Computed values

interstitial H in amorphous Ga2O3, 180-atom sample no. 5, Fermi level at the conduction band minimum, against ½H2 / HSE06 (relaxed in HSE06) (remark: a learned potential made the glass; not checked against measurements) / E_form (q = +1, most stable site) -0.18 eV / most-stable-site formation energy (charge -1, only hydridic H counted at -1) -0.05 eV
missing oxygen atom in amorphous In-Ga oxide with an In-to-Ga atomic ratio of 1:1, simulation cell of 180 atoms, sample ID 1, Fermi level at the conduction band bottom, energies vs. ½O₂ / DD-PBE0 (remark: a learned potential made the glass; not checked against measurements; corrected for the glass's own relaxation) / E_form (q = +2, most stable site) 2.51 eV
missing oxygen atom in amorphous In-Zn oxide with an In-to-Zn atomic ratio of 2:1, simulation cell of 168 atoms, sample ID 1, Fermi level at the conduction band bottom, energies vs. ½O₂ / HISS (remark: a learned potential made the glass; not checked against measurements) / E_form (q = +2, most stable site) 2.21 eV / E_form (q = 0, most stable site) 2.39 eV
oxygen vacancy (V_O) in low-density amorphous InGaZnO₄ (ρ = 5.24 g/cm³), simulation cell of 168 atoms, sample ID 8, Fermi level at the conduction band bottom, energies vs. ½O₂ / HSE06 (relaxed in HSE06) (remark: a learned potential made the glass; not checked against measurements; corrected for the glass's own relaxation) / E_form (q = 0, most stable site) 2.56 eV
interstitial H in amorphous In-Ga-Zn oxide (In:Ga:Zn = 4:2:3), 168-atom sample no. 5, Fermi level at the conduction band minimum, against ½H2 / HISS (remark: a learned potential made the glass; not checked against measurements) / E_form (q = +1, most stable site) -0.98 eV / most-stable-site formation energy (charge -1, only hydridic H counted at -1) 0.47 eV
oxygen vacancy in amorphous In–Ga–Zn–O (In:Ga:Zn = 1:1:2), simulation cell of 162 atoms, sample ID 2, Fermi level at the conduction band bottom, energies vs. ½O₂ / HSE (remark: a learned potential made the glass; not checked against measurements) / E_form (q = +2, most stable site) 2.20 eV / E_form (q = 0, most stable site) 2.58 eV
an O vacancy in amorphous In-Ga-Zn oxide (In:Ga:Zn = 3:2:1), 174-atom sample no. 2, Fermi level at the conduction band minimum, against ½O2 / r²SCAN (remark: a learned potential made the glass; not checked against measurements) / E_form (q = 0, most stable site) 1.80 eV
hydrogen interstitial (H_i) in amorphous Ga-Zn oxide with Ga:Zn = 5:1, simulation cell of 174 atoms, sample ID 1, Fermi level at the conduction band bottom, energies vs. ½H₂ / HSE (remark: a learned potential made the glass; not checked against measurements; includes a lasting rearrangement of the glass) / E_form at the most stable site (OH beside 2 trapped e⁻, q = -1) 0.16 eV
H interstitial in 3:1:2 (In:Ga:Zn) amorphous In-Ga-Zn oxide, simulation cell of 168 atoms, sample ID 5, Fermi level at the conduction band bottom, energies vs. ½H₂ / r²SCAN (remark: a learned potential made the glass; not checked against measurements) / E_form (q = +1, most stable site) -1.32 eV / most-stable-site formation energy (charge -1, only hydridic H counted at -1) 1.00 eV
oxygen vacancy in amorphous In–Ga–Zn–O (In:Ga:Zn = 5:1:6), simulation cell of 162 atoms, sample ID 2, Fermi level at the conduction band bottom, energies vs. ½O₂ / r²SCAN (remark: a learned potential made the glass; not checked against measurements; corrected for the glass's own relaxation) / E_form (q = +2, most stable site) 1.35 eV
H interstitial in 1:3:2 (In:Ga:Zn) amorphous In-Ga-Zn oxide, simulation cell of 168 atoms, sample ID 2, Fermi level at the conduction band bottom, energies vs. ½H₂ / HSE (remark: a learned potential made the glass; not checked against measurements) / E_form (q = +1, most stable site) -0.69 eV / most-stable-site formation energy (charge -1, only hydridic H counted at -1) 0.57 eV
oxygen vacancy in amorphous In–Ga–Zn–O (In:Ga:Zn = 1:3:6), simulation cell of 154 atoms, sample ID 2, Fermi level at the conduction band bottom, energies vs. ½O₂ / HSE (remark: a learned potential made the glass; not checked against measurements; corrected for the glass's own relaxation) / E_form (q = +2, most stable site) 2.27 eV
hydrogen interstitial (H_i) in amorphous In-Zn oxide with In:Zn = 1:2, simulation cell of 156 atoms, sample ID 3, Fermi level at the conduction band bottom, energies vs. ½H₂ / DD-PBE0 (remark: a learned potential made the glass; not checked against measurements; includes a lasting rearrangement of the glass) / E_form at the most stable site (OH beside 2 trapped e⁻, q = -1) -0.42 eV
missing oxygen atom in amorphous In-Ga oxide with an In-to-Ga atomic ratio of 2:1, simulation cell of 180 atoms, sample ID 7, Fermi level at the conduction band bottom, energies vs. ½O₂ / HISS (remark: a learned potential made the glass; not checked against measurements) / E_form (q = +2, most stable site) 2.15 eV / E_form (q = 0, most stable site) 2.84 eV
missing oxygen atom in amorphous In-Ga oxide with an In-to-Ga atomic ratio of 3:1, simulation cell of 180 atoms, sample ID 5, Fermi level at the conduction band bottom, energies vs. ½O₂ / HSE06 (relaxed in HSE06) (remark: a learned potential made the glass; not checked against measurements) / E_form (q = 0, most stable site) 2.26 eV
H interstitial in 1:4:1 (In:Ga:Zn) amorphous In-Ga-Zn oxide, simulation cell of 174 atoms, sample ID 8, Fermi level at the conduction band bottom, energies vs. ½H₂ / HSE06 (relaxed in HSE06) (remark: a learned potential made the glass; not checked against measurements) / E_form (q = +1, most stable site) -0.69 eV / most-stable-site formation energy (charge -1, only hydridic H counted at -1) 0.43 eV
missing oxygen atom in amorphous In-Zn oxide with an In-to-Zn atomic ratio of 1:1, simulation cell of 162 atoms, sample ID 1, Fermi level at the conduction band bottom, energies vs. ½O₂ / r²SCAN (remark: a learned potential made the glass; not checked against measurements; corrected for the glass's own relaxation) / E_form (q = +2, most stable site) 1.55 eV
H interstitial in 1:1:4 (In:Ga:Zn) amorphous In-Ga-Zn oxide, simulation cell of 156 atoms, sample ID 4, Fermi level at the conduction band bottom, energies vs. ½H₂ / r²SCAN (remark: a learned potential made the glass; not checked against measurements; includes a lasting rearrangement of the glass) / E_form at the most stable site (OH beside 2 trapped e⁻, q = -1) -0.52 eV
H interstitial in 10:1:1 (In:Ga:Zn) amorphous In-Ga-Zn oxide, simulation cell of 177 atoms, sample ID 2, Fermi level at the conduction band bottom, energies vs. ½H₂ / DD-PBE0 (remark: a learned potential made the glass; not checked against measurements) / E_form (q = +1, most stable site) -1.49 eV / most-stable-site formation energy (charge -1, only hydridic H counted at -1) 0.44 eV
oxygen vacancy in amorphous In–Ga–Zn–O (In:Ga:Zn = 2:1:3), simulation cell of 162 atoms, sample ID 6, Fermi level at the conduction band bottom, energies vs. ½O₂ / HISS (remark: a learned potential made the glass; not checked against measurements) / E_form (q = +2, most stable site) 2.55 eV / E_form (q = 0, most stable site) 2.82 eV
hydrogen interstitial (H_i) in amorphous Ga-Zn oxide with Ga:Zn = 1:5, simulation cell of 150 atoms, sample ID 5, Fermi level at the conduction band bottom, energies vs. ½H₂ / HISS (remark: a learned potential made the glass; not checked against measurements) / E_form (q = +1, most stable site) -0.49 eV / most-stable-site formation energy (charge -1, only hydridic H counted at -1) 0.15 eV
H interstitial in 2:2:1 (In:Ga:Zn) amorphous In-Ga-Zn oxide, simulation cell of 168 atoms, sample ID 7, Fermi level at the conduction band bottom, energies vs. ½H₂ / HSE06 (relaxed in HSE06) (remark: a learned potential made the glass; not checked against measurements; includes a lasting rearrangement of the glass) / E_form at the most stable site (OH beside 2 trapped e⁻, q = -1) -0.04 eV
hydrogen interstitial (H_i) in amorphous Ga-Zn oxide with Ga:Zn = 2:1, simulation cell of 168 atoms, sample ID 4, Fermi level at the conduction band bottom, energies vs. ½H₂ / HISS (remark: a learned potential made the glass; not checked against measurements; includes a lasting rearrangement of the glass) / E_form at the most stable site (OH beside 2 trapped e⁻, q = -1) -0.21 eV
oxygen vacancy in amorphous In–Ga–Zn–O (In:Ga:Zn = 2:1:2), simulation cell of 161 atoms, sample ID 1, Fermi level at the conduction band bottom, energies vs. ½O₂ / r²SCAN (remark: a learned potential made the glass; not checked against measurements) / E_form (q = +2, most stable site) 1.52 eV / E_form (q = 0, most stable site) 2.83 eV
H interstitial in 2:1:1 (In:Ga:Zn) amorphous In-Ga-Zn oxide, simulation cell of 171 atoms, sample ID 5, Fermi level at the conduction band bottom, energies vs. ½H₂ / HSE06 (relaxed in HSE06) (remark: a learned potential made the glass; not checked against measurements) / E_form (q = +1, most stable site) -1.41 eV / most-stable-site formation energy (charge -1, only hydridic H counted at -1) 0.86 eV
oxygen vacancy in amorphous In–Ga–Zn–O (In:Ga:Zn = 3:1:1), simulation cell of 168 atoms, sample ID 4, Fermi level at the conduction band bottom, energies vs. ½O₂ / DD-PBE0 (remark: a learned potential made the glass; not checked against measurements) / E_form (q = +2, most stable site) 2.50 eV / E_form (q = 0, most stable site) 2.41 eV
hydrogen interstitial (H_i) in amorphous In-Zn oxide with In:Zn = 1:3, simulation cell of 153 atoms, sample ID 2, Fermi level at the conduction band bottom, energies vs. ½H₂ / HSE06 (relaxed in HSE06) (remark: a learned potential made the glass; not checked against measurements) / E_form (q = +1, most stable site) -1.41 eV / most-stable-site formation energy (charge -1, only hydridic H counted at -1) 1.01 eV
H interstitial in 4:1:1 (In:Ga:Zn) amorphous In-Ga-Zn oxide, simulation cell of 174 atoms, sample ID 6, Fermi level at the conduction band bottom, energies vs. ½H₂ / r²SCAN (remark: a learned potential made the glass; not checked against measurements; the trap may ionise in a larger cell; includes a lasting rearrangement of the glass) / E_form at the most stable site (OH beside 2 trapped e⁻, q = -1) -0.29 eV
hydrogen interstitial (H_i) in amorphous Ga-Zn oxide with Ga:Zn = 1:1, simulation cell of 162 atoms, sample ID 4, Fermi level at the conduction band bottom, energies vs. ½H₂ / DD-PBE0 (remark: a learned potential made the glass; not checked against measurements; includes a lasting rearrangement of the glass) / E_form at the most stable site (OH beside 2 trapped e⁻, q = -1) -0.32 eV
an O vacancy in amorphous In-Zn oxide (In:Zn = 5:1), 174-atom sample no. 5, Fermi level at the conduction band minimum, against ½O2 / r²SCAN (remark: a learned potential made the glass; not checked against measurements; the neutral vacancy may ionise in a larger cell) / E_form (q = 0, most stable site) 2.37 eV
interstitial H in amorphous In-Ga oxide (In:Ga = 1:2), 180-atom sample no. 6, Fermi level at the conduction band minimum, against ½H2 / HSE (remark: a learned potential made the glass; not checked against measurements) / E_form (q = +1, most stable site) -0.74 eV / most-stable-site formation energy (charge -1, only hydridic H counted at -1) 0.48 eV / E_form at the most stable site (OH beside 2 trapped e⁻, q = -1) 0.02 eV